Calculations on a sheet of ReSeTe with DFT-PBE (remark: without LO-TO splitting) yield a highest Γ-point phonon frequency of 249 cm^-1.
Calculations on GaAl5N6 (space group R32) with MACE-MPA-0+D3(BJ) (machine-learned potential) yield a second-order elastic constant C44 of 193.7 GPa, a Poisson's ratio νH in the Hill approximation of 0.279, an isotropic aggregate VP of 9.764 km s⁻¹, a shear sound speed (polycrystalline) of 5.404 km s⁻¹ and a Debye temperature from elastic constants of 834.6 K.
Calculations on ZrTiO₄ (zirconium titanate) (space group Pc) with CHGNet 0.3.0 (machine-learned potential) yield a cell volume per atom of 11.4 A^3/atom.
Calculations on chalcopyrite AIS (space group I4̄2d) ((110)-plane biaxial strain: -3%) with optB88-vdW yield an effective mass of electrons of 0.08 m0.
Calculations on La2ScAlO6 (space group P4/mmm) with DFT-PBE yield a cell volume per atom of 12.2 A^3/atom.
Calculations on Pb₃ZrTi₂O₉ (space group P4mm) (ε_biax = +3% in the (001) plane, all other strains zero) with SevenNet-l3i5 (machine-learned potential) (remark: doubtful: it relaxed to a cell whose proportions differ from the given one's by over 8%) yield a strain energy of 18.85 meV atom⁻¹ and an average in-plane stress (tensile positive) of 6.445 GPa.
With DFT-PBEsol, we obtain for MoNbCN (space group R3m) (remark: without LO-TO splitting) a highest Γ-point phonon frequency of 723 cm^-1.
Calculations on WAs2 (space group C2/m) (-2.4% biaxial strain in the (010) plane, other dimensions held) with DFT-r2SCAN yield an average DOS within approximately ±0.2 eV of the Fermi level of 0.359 states/eV per atom.